{"formula": "SrHf3N4", "sg": "P63/mmc", "case": "neutral native Sr interstitial (Sr_i), 48-atom cell, from the pure elements", "xc": "DFT-HSE06", "remark": "doubtful: it includes the strain energy of another functional's geometry", "formation energy E_f [eV]": 10.2}
{"formula": "Hf3Zr3CoSb2", "sg": "P-62m", "xc": "DFT-PBEsol", "D(E) averaged from about 0.4 eV below to about 0.4 eV above EF [states/eV per atom]": 0.814}
{"formula": "Fr3OI(10-10) surface", "sg": "P63/mmc", "case": "14.1 Å film", "xc": "LDA (VWN)", "calculated bandgap energy [eV]": 1.3}
{"formula": "TiNiZnIn", "sg": "F-43m", "case": "(110) surface, 6.6 Å film", "xc": "DFT-r2SCAN", "specific surface energy [J m⁻²]": 1.3}
{"formula": "Al2PAs", "sg": "R-3m", "case": "neutral As antisite on the Al site (As_Al) (next to 6 As), 32-atom cell, from the pure elements", "xc": "DFT-r2SCAN", "formation energy E_f [eV]": 1.1}
{"formula": "MgAl2O4", "sg": "Cmcm", "case": "Bi substitutional on Mg (Bi_Mg), 1 in 10", "xc": "DFT-r2SCAN", "cell length a [angstrom]": 2.811, "b-axis length [angstrom]": 9.264, "c-axis length [angstrom]": 9.460, "avg. dopant–NN distance (6 neighbors) [angstrom]": 2.361, "volume change per atom [%]": 3.277}
{"formula": "CdAl4As2P2S", "sg": "Pm", "xc": "PET-OMAD-S (machine-learned potential)", "isotropic aggregate VS [km s⁻¹]": 3.126, "Debye temperature derived from elastic moduli [K]": 370.2}
{"formula": "Ti3Cu4Si2", "sg": "P-62m", "xc": "r²SCAN+rVV10", "D(E) averaged from about 0.4 eV below to about 0.4 eV above EF [states/eV per atom]": 0.475}
{"formula": "EuAgSeF", "case": "(101) film, about 11 Å thick, with S for the outermost Se", "xc": "DFT-HSE06", "E_vac − E_VBM [eV]": 4.7}
{"formula": "SnZrO3", "sg": "R-3", "xc": "rVV10", "compression modulus [GPa]": 41}
{"formula": "Hf4NiGe(100) surface", "sg": "I422", "case": "12.9 Å film", "xc": "optB86b-vdW", "WF [eV]": 3.4}
{"formula": "Lu3Pd4", "sg": "R-3", "xc": "DFT-HSE06", "D(E) averaged from about 0.4 eV below to about 0.4 eV above EF [states/eV per atom]": 0.371}
{"formula": "Ti3Se4(110) surface", "sg": "C2/m", "case": "16.6 Å film", "xc": "PET-OMat-S (machine-learned potential)", "specific surface energy [J m⁻²]": 0.7}
{"formula": "Bi2Sb4Se4Te5", "sg": "Cm", "xc": "PET-OMAD-S+D3(BJ) (machine-learned potential)", "minimum optical phonon frequency ω_min at the Γ point (imaginary modes negative) [cm^-1]": 39.82}
{"formula": "NiTl2OsO6", "sg": "Fm-3m", "case": "Ga substitutional on Ni (Ga_Ni), 1 in 4", "xc": "DFT-r2SCAN", "remark": "not the ground state", "cell length a [angstrom]": 7.906, "avg. dopant–NN distance (6 neighbors) [angstrom]": 2.033, "volume change per atom [%]": -0.727}
{"formula": "orthorhombic LaYO3", "case": "Ba substitutional on Y (Ba_Y), 25% Ba", "xc": "DFT-PBEsol", "total magnetization of the cell [μB]": 1, "max. atomic spin moment ms [μB]": 0.411}
{"formula": "TiTa2Ru4Al", "sg": "R-3m", "xc": "DFT-PBEsol", "cell volume per atom [Å^3/atom]": 15}
{"formula": "TaMoC2", "sg": "P3", "case": "Nb substitutional on Ta (Nb_Ta) (site 1 of 3), 1 in 9", "xc": "WC", "remark": "doubtful: it includes the strain energy of another functional's geometry", "substitution energy E_sub [eV]": 0.2}
{"formula": "AgCd2AlO4", "sg": "I-42m", "case": "(100) surface, 10.1 Å film", "xc": "DFT-HSE06", "calculated bandgap energy [eV]": 1.6}
{"formula": "LaNiAl4Ge2", "sg": "R-3m", "case": "neutral La vacancy (V_La), 32-atom cell", "xc": "rev-vdW-DF2", "D(E) averaged from about 0.4 eV below to about 0.4 eV above EF [states/eV per atom]": 0.347}
{"formula": "Hg2ZnSTe2", "sg": "I-4m2", "xc": "DFT-PBEsol", "Hill shear modulus [GPa]": 16.76, "modulus of elasticity (Hill average) [GPa]": 45.20, "elastic stiffness coefficient c11 [GPa]": 78.61, "elastic stiffness coefficient c12 [GPa]": 28.09, "elastic stiffness coefficient c13 [GPa]": 42.54, "elastic stiffness coefficient c33 [GPa]": 63.41}
{"formula": "W2SeTe3", "sg": "P-6m2", "case": "neutral Se vacancy, 48-atom cell, from the pure elements", "xc": "rVV10", "formation energy E_f [eV]": 3.6}
{"formula": "ThPtAl(10-10) surface", "sg": "P-62m", "case": "18.7 Å film", "xc": "TASK", "WF [eV]": 2.3}
{"formula": "Pt6TeSe5", "sg": "R32", "xc": "PET-MAD-S 1.6 (machine-learned potential)", "heat of formation [eV atom⁻¹]": -0.1}